Co₈SnGe [C2/m, no. 12] | BEEF-vdW | formation energy: 0.20 eV/atom